First-principles data

With HSE06 on r2SCAN+rVV10 geometries, we obtain for a proton bound to O at the 180° domain wall on (100) in tetragonal BaTiO3 (with a and b clamped to SrTiO3, charge +1, defect at (0.5, 0, 0.5) of the non-polar parent's cell, one defect per 65 Å² of wall) (remark: not checked against measurements; uncorrected for its images' field, which can attract the wall) a defect–domain-wall binding energy (positive = attractive) of 0.010 eV and a magnitude of the defect energy difference between the two domains of 0.001 eV. With LDA, we obtain for polar orthorhombic (Pca21) ZrO2 with Ce on 6.25% of the cation sites, with the dopants filling adjacent cation planes in turn, normal to the polar phase's c axis (stress-free, Zr30Ce2O64 cell, uniform polarization reversal with the polar and spacer layers swapping roles) (remark: the same calculation in r2SCAN+rVV10 missed its lab check; real films switch at far lower fields) a forward intrinsic coercive field (maximum-slope estimate from the switching path) of 7.4 MV/cm and an intrinsic coercive field from max. dE/dP along the path, backward switching of 7.9 MV/cm. With rev-vdW-DF2//r2SCAN+rVV10, we obtain for the reaction Hf(NO3)4 → HfN4O12* (scission of its N-O bond) on bare molybdenum(110) (1.12 nm² cell) (remark: not checked against measurements; other bonds change too) a ΔE, separated reactants → adsorbed products of -9.54 eV. With ωB97M-V/SMD//B3LYP-D4, we obtain for the aqueous cleavage of the Si-Si bond of SiH(OH)-SiH2 in the ring SiH(OH)(SiH2)4 (a cluster model of amorphous silicon) by water (3 further explicit waters, in pure water, direct path with no adduct) (remark: this method missed its lab check) a gas-phase ΔE$_{el}$ part of the activation Gibbs energy at 25 °C of 81.0 kJ mol⁻¹, a solvation part of ΔG$_{act}$ (continuum model, T = 25 °C) of -46.9 kJ mol⁻¹, a vibrational zero-point term in the activation Gibbs energy at T = 25 °C of 4.4 kJ mol⁻¹, a thermal enthalpy component of the free energy barrier at 25 °C of -2.1 kJ mol⁻¹ and an entropic contribution (−TΔS‡) to the Gibbs free energy of activation at 25 °C of 49.1 kJ mol⁻¹. With r2SCAN+rVV10, we obtain for tetrakis(dimethylamido)hafnium adsorbed on a full inhibitor layer of acetic acid (bound by AcOH + OH* → C2H3O2* + H2O; 4.5 per nm²), less one molecule per cell, on hydroxylated monoclinic ZrO2(-111), with 4.5 bridging OH per nm² (1.33 nm² cell) (remark: not checked against measurements) an E$_{ads}$ of the molecule (negative = bound) of -1.09 eV. With transition-state theory on RPBE//r2SCAN+rVV10, we obtain for the reaction Ge2H6(g) → GeH3* + GeH3* (dissociative adsorption) at neighbouring atoms of two dimers in one row (bare Si and bare Si) on 2×1-reconstructed Si(001), otherwise H-terminated (2.36 nm² cell) (remark: r2SCAN+rVV10 missed its lab check on barriers; a lower path may exist) a lg(r/s⁻¹) per free surface site, gas → TS, 1 Torr, 400 °C of -4.6, a lg(r/s⁻¹) per free surface site, gas → TS, 1 Torr, 600 °C of -3.2, a lg(r/s⁻¹) per free surface site, gas → TS, 1 Torr, 800 °C of -2.2 and a lg(r/s⁻¹) per free surface site, gas → TS, 1 Torr, 1000 °C of -1.6. Calculations on an In atom (bonded to 5 O; 3.91 Å from the defect) at an O vacancy holding two H (charge +2; as one H on metal and a hydroxyl; the missing O was bonded to 1 In, 1 Ga and 1 Zn; nearest metals Zn at 1.9 Å, Ga at 2.0 Å, In at 2.5 Å, Ga at 2.7 Å and Ga at 3.1 Å) in am-InGaZnO$_4$ with r2SCAN (remark: not checked against measurements; a learned potential made the glass; without the cell's charged background, about 0.2 eV higher per unit of positive charge; with the core hole its sign may differ) yield a ΔE$_B$(In 1s, initial state) with respect to the pristine-film In average of 0.17 eV and an initial-state chemical shift of the In 1s XPS binding energy from the same atom's defect-free value of 0.08 eV. With ωB97M-V/SMD//B3LYP-D4, we obtain for the first transition state in the aqueous cleavage of the Si-C bond of Si(OH)3-CH2SiH3 (a cluster model of SiC or SiCO) by OH⁻ (3 further explicit waters, etchant at 1 mol/L, associative path; at this point: Si-O forms) a Wiberg bond index of the Si–C bond to the leaving group of 0.75, an IAO charge on the central Si atom of 1.80 e, a leaving C atom charge (IAO) of -1.12 e and a bond order (Wiberg) of the nascent Si–O bond of 0.20. Calculations on a C atom (in C3H8N; bonded to 3 H and N) of the adsorbed product of the step Hf(NEtMe)4 → Hf(NEtMe)3* + NEtMe* on bare monoclinic HfO2(-111) (coverage 0.76 per nm²) with r2SCAN on r2SCAN+rVV10 geometries (remark: the product may have lower forms) yield a ground-state partial charge on C from Bader analysis of 0.39 e, a Bader atomic charge q(C) in the core-hole final state, hole charge counted of -0.74 e and a gain in QTAIM electron population of the adsorbate due to the core hole (exaggerates the charge transfer) of 0.20. With HSE06//r2SCAN+rVV10, we obtain for the removal of one surface atom as H2O(g) on initially bare MgO(100) surface at HBr coverage of 2.8 nm⁻² (1.41 nm² cell) (remark: not checked against measurements; a rebuilt layer, which a real surface needn't reach; an upper bound) a ΔE$_{rem}$ (minimum over sites found, any ligands supplied by the surface) of 1.68 eV. Calculations on wurtzite GaN doped with 8.33% Gd on the cation sites ((0001) film at -2% biaxial strain, one quasi-random Ga44Gd4N48 cell, single domain) with r2SCAN+rVV10 (remark: this method missed its lab check) yield a substrate-clamped piezoelectric constant d$_{33}$,f in the out-of-plane direction of 1.89 pm/V. Calculations on the gas-phase reaction CH3CH2SH + cyclo[NHSiH2NHSiH2] → CH3CH2SSiH2NHSiH2NH2 (second reactant: a molecular model of a silazane ring of two Si; surface modeled: silicon nitride) with ωB97X-D3(BJ) (remark: a structure keeps a stray imaginary mode) yield an entropy change from separated reactants to the transition state on the singlet potential energy surface at 298 K and 1 bar of -176.3 J/(mol K) and a ΔZPE‡ (singlet, relative to separated reactants) of 0.1 kJ mol⁻¹. Calculations on an O atom (neighbours Ga at 1.83 Å (which has 4 O), Ga at 1.85 Å (4 O), Zn at 1.99 Å (5 O); 2.86 Å from the defect) at an O vacancy holding one H (charge +1; as H on metal; the missing O was bonded to 1 In, 2 Ga and 1 Zn; nearest metals Zn at 1.9 Å, In at 2.0 Å, Ga at 2.4 Å, Ga at 2.9 Å and Ga at 3.2 Å) in In-Ga-Zn oxide (amorphous, 1:2:1 metal atomic ratio) with LAK on r2SCAN geometries (remark: such values missed their lab check; a learned potential made the glass; includes a lasting rearrangement of the glass) yield a ¹⁷O NMR quadrupolar coupling parameter C_Q of 5.31 MHz and a η (EFG) of 0.26. With PBEsol on rescaled r2SCAN geometries, we obtain for an unsupported (110) film with a thickness of 2.92 nm, made of W (tungsten) in Im$\bar{3}$m, no. 229 (13 atomic layers, 300 K, current along [001]) (remark: not checked against measurements) a ballistic conductance per unit width G/W of 39.5 G₀/nm, a Sharvin conductance per unit cross section G$_{Sh}$/A of 1.06 ×10¹⁵ S/m², an area-normalized ballistic conductance relative to bulk of 1.07 and a bulk-normalized conductivity (CRTA, same τ as bulk) of 0.941. With HSE06 on r2SCAN geometries, we obtain for the (0001) intrinsic stacking fault with ...ABABCBCB... stacking in InN (indium nitride) in P6$_3$mc, no. 186 (under 2% tensile biaxial strain in the plane, repeated every 48 Å) (remark: not checked against measurements) a calculated BGN of 0.027 eV, a valence band edge shift with respect to the perfect crystal of 0.007 eV, a conduction band offset relative to the perfect crystal (positive upward) of -0.020 eV and a calculated band gap of the perfect crystal of 0.573 eV. With rev-vdW-DF2, we obtain for an adlayer of RuCp on Ru(0001) (1.02 nm² cell) a work function at a coverage of 3.9 per nm² of 3.62 eV and a layer-averaged Bader charge of the adsorbates at a surface density of 3.9 nm⁻² of -0.01 e. With HSE06, we obtain for a Mn-for-Si substitution in β-silicon nitride (charge +1, spin 1, about Cs symmetry, nucleus: Mn with 4 N at 1.74 to 1.78 Å, part of the defect and with the most spin) (remark: not checked against measurements) a ⁵⁵Mn quadrupole coupling constant C$_Q$ of -26.0 MHz and a quadrupole asymmetry parameter of 0.83. Calculations on wurtzite GaN doped with 33.3% Lu on the cation sites ((0001) film at +3% biaxial strain, one quasi-random Ga32Lu16N48 cell) with LDA (remark: not checked against measurements) yield a longitudinal sound velocity v$_{33}$^D of 5.56 km/s. With optB88-vdW//rev-vdW-DF2, we obtain for the reaction Ir(acac)3(g) + 9/2 CH3OH(g) → Ir(s) + 6 CH3CHO(g) + 3/2 C2H4(g) + 9/2 HCHO(g) (acac: acetylacetonate) (remark: this method missed its lab check, putting depositions too far uphill) an electronic reaction energy ΔE$_r$ of 6.73 eV, a free energy change of the reaction at 200 °C, 1 bar of each gas of 0.36 eV, a free energy change of the reaction at 300 °C, 1 bar of each gas of -0.76 eV and a free energy change of the reaction at 400 °C, 1 bar of each gas of -1.87 eV. Calculations on H_i defect in amorphous In-Ga-Zn oxide, cation ratio In:Ga:Zn = 1:4:1 (mean over 8 sites with 1 Ga + 1 Zn around the site) with HSE06 (remark: a learned potential made the glass; probably too shallow; leaves out levels buried in the valence band) yield an E$_{KS}$ − E$_{CBM}$ for the occupied H level, q = -1 of -2.46 eV. Calculations on the ZrCl$_4$⁺ + C$_2$H$_4$ + 2e⁻ channel in electron ionization of gas-phase ZrCl$_4$(C$_2$H$_4$) with r2SCAN-D4//ωB97X-D3(BJ) (remark: not checked against measurements) yield a thermodynamic threshold (T = 0 K) of 11.27 eV. Calculations on the reaction EtCpH* → (EtCp)* + H* on Al/Ir-terminated IrAl(110) (EtCpH: 1-ethylcyclopentadiene) with r2SCAN+rVV10//rev-vdW-DF2 (remark: not checked against measurements) yield a reaction energy relative to isolated adsorbed species, without coadsorbate interactions of 0.07 eV. With optB88-vdW//rev-vdW-DF2, we obtain for the reaction star-C4* → CCC* + C* on Al/Ni-terminated NiAl(110) (star-C4: three bare carbon atoms around a fourth) (remark: the same calculation in rev-vdW-DF2 missed its lab check) an activation energy from the adsorbed reactant of 0.73 eV. With ωB97M-V/SMD//B3LYP-D4, we obtain for the third transition state in the aqueous cleavage of the Si-O bond of Si(OSiH3)(OH)2-OSiH3 (a cluster model of SiO2) by H3PO4 with H3O⁺ (3 further explicit waters, etchant at 1 mol/L, its parts already together, associative path; at this point: Si-O breaks) a Wiberg bond index of the Si–O bond to the leaving group of 0.16, an IAO charge on the central Si atom of 1.92 e and a leaving O atom charge (IAO) of -0.88 e. Calculations on the band of the Ru-C stretch of CH bonded to two C and Ru (one mode per cell) at the reacting site after the step O-H* + RuCp2 → O-Ru(C5H5)* + CpH on α-cristobalite SiO$_2$(101) with a single-silanol density of 4.9 nm⁻² (1.6 nm² cell) with PBEsol (remark: the product may have lower forms) yield a mean bond distance of the stretching bonds of 2.075 Å. With r2SCAN, we obtain for Cu$_4$Sc$_3$Si$_4$ in Immm, no. 71 (axes a < b < c) an a-axis length of 3.940 Å, a lattice parameter b of 6.389 Å and a lattice constant c of 13.022 Å. With LAK on r2SCAN geometries, we obtain for an O atom (neighbours Ga at 1.83 Å (which has 4 O), In at 2.12 Å (5 O), In at 2.14 Å (6 O); 3.62 Å from the defect) at an O vacancy (charge 0; the missing O was bonded to 2 In and 1 Ga; nearest metals Ga at 1.6 Å, In at 2.0 Å, In at 2.6 Å, In at 2.9 Å and In at 3.7 Å) in amorphous In-Ga oxide (In:Ga = 3:1) (remark: such values missed their lab check; a learned potential made the glass) a ¹⁷O NMR quadrupolar coupling parameter C_Q of 5.20 MHz and a η (EFG) of 0.37. Calculations on a surface Al atom (bonded to 3 N, and to C of the adsorbate; 0.2 Å above the adsorbate-free surface's top heavy atom) beside reacted SiMe3(NMe2) (split into C4H12NSi (on Al and N) and CH3 (on Al)) on clean AlN(10$\bar{1}$0) (coverage 1.08 per nm²) with PBEsol ΔSCF on r2SCAN+rVV10 geometries (remark: its lab check passed, but had no case like this; other products may be lower) yield an aluminum 2p3/2 core-electron binding energy shift (ΔCEBE) from the same level in the substrate of 0.41 eV. Calculations on the electron-induced loss of a singly charged fluorine cation from gas-phase CFClBr$_2$ leaving neutral CClBr$_2$ and 2 free electrons with CCSD(T)//ωB97X-D3(BJ) yield a thermodynamic threshold (T = 0 K) of 21.76 eV. With rev-vdW-DF2, we obtain for CH2CC adsorbed on Si-terminated TaSi2(10-12) (remark: this method missed its lab check) a formation energy relative to CH$_4$(g) and H$_2$(g) of 3.42 eV. Calculations on the reaction SiBrCH3* → CH3* + SiBr* on Si-terminated hexagonal MoSi2(10-11) with r2SCAN+rVV10//rev-vdW-DF2 (remark: not checked against measurements) yield a reaction energy relative to isolated adsorbed species, without coadsorbate interactions of -0.25 eV. Calculations on the isolated neutral V–Mn diatomic system (lowest electronic state found, head-on collision, by centre-of-mass energy) with scalar-relativistic CCSD(T) (remark: not checked against measurements; less sure, as one determinant describes the pair poorly) yield a distance of closest approach at 1 eV of 1.449 Å, a distance of closest approach at 3 eV of 1.364 Å and a distance of closest approach at 10 eV of 1.227 Å.